Computed values

At the r²SCAN level, Ca5Rh2Au2 (Cmce) shows an absorption of a small sphere in water (400 to 700 nm) of 24 μm²/μm³ and an absorption of a small sphere in water (700 to 1350 nm) of 7.5 μm²/μm³.